DFT results

- TlS2Cl4 (P1, triclinic): r²SCAN+rVV10 mean net atomic charge of Tl from Bader analysis 1.04 e, mean net atomic charge of S from Bader analysis 0.26 e, mean net atomic charge of Cl from Bader analysis -0.39 e
- TiCo4Sn (F-43m, cubic): r²SCAN + spin-orbit coupling m_orb(Ti) for M ∥ a -0.022 Bohr magnetons, m_orb(Co) for M ∥ a 0.079 Bohr magnetons
- La2Pd3Ga2 (Cmcm, orthorhombic): r²SCAN hyperbolic bandwidth 0.00 eV, avg. Im ε_inter for λ from 800 to 2500 nm 39
- Y3Pd12Cu (P4/mmm, tetragonal): r²SCAN worst-axis resistivity scaling figure of merit ρ_0 × λ 30.1 ×10⁻¹⁶ Ω m², spin polarisation of the current 4 %
- SrLa2Rh (P63/mmc, hexagonal): r²SCAN real part of the dielectric function at 633 nm -2.5, imaginary permittivity ε″ at 633 nm 11
- Ba6Ga5O (R-3c): r²SCAN n(Ba 5p) per atom summed over filled states 5.9, centroid of the occupied Ba 5p PDOS (E_F = 0) -14.27 eV, n(Ga 4s) per atom summed over filled states 1.3, centroid of the occupied Ga 4s PDOS (E_F = 0) -5.63 eV, n(Ga 4p) per atom summed over filled states 2.6, centroid of the occupied Ga 4p PDOS (E_F = 0) -1.80 eV
- Ba3In2TeO9 (Immm, orthorhombic): r²SCAN 11 component of the elastic stiffness tensor in Voigt notation 239 GPa, 12 component of the elastic stiffness tensor in Voigt notation 84.8 GPa, 13 component of the elastic stiffness tensor in Voigt notation 80.2 GPa, 22 component of the elastic stiffness tensor in Voigt notation 229 GPa, 23 component of the elastic stiffness tensor in Voigt notation 83.9 GPa, 33 component of the elastic stiffness tensor in Voigt notation 239 GPa
- CaMgPd5P2 (P4/mmm, tetragonal): r²SCAN 11 component of the elastic stiffness tensor in Voigt notation 196 GPa, 12 component of the elastic stiffness tensor in Voigt notation 86.6 GPa, 13 component of the elastic stiffness tensor in Voigt notation 116 GPa, 33 component of the elastic stiffness tensor in Voigt notation 202 GPa, 44 component of the elastic stiffness tensor in Voigt notation 77.9 GPa, 66 component of the elastic stiffness tensor in Voigt notation 55.1 GPa
- Ir2AlB2 (I4/mmm, tetragonal), Ir-193 Mossbauer data: r²SCAN Ir isomer shift δ (vs. Ir metal) 0.22 mm/s
- Bi3NF6 (Pbcm, orthorhombic): r²SCAN 11 component of the elastic stiffness tensor in Voigt notation 111 GPa, 12 component of the elastic stiffness tensor in Voigt notation 50.4 GPa, 13 component of the elastic stiffness tensor in Voigt notation 43.0 GPa, 22 component of the elastic stiffness tensor in Voigt notation 110 GPa, 23 component of the elastic stiffness tensor in Voigt notation 40.2 GPa, 33 component of the elastic stiffness tensor in Voigt notation 97.7 GPa
- Sc2MgTi (P4/mmm, tetragonal): r²SCAN shear modulus G 37.2 GPa, Young's modulus 92.0 GPa, ν 0.24, calculated density 3.00 g/cm^3, bulk modulus under hydrostatic loading 57.9 GPa, elastic anisotropy (universal index) 2.3
- AgSb6Te10 (R-3m): r²SCAN+rVV10 intensity reflection coefficient at 450 nm 72 %, intensity reflection coefficient at 550 nm 67 %, intensity reflection coefficient at 633 nm 66 %, intensity reflection coefficient at 650 nm 65 %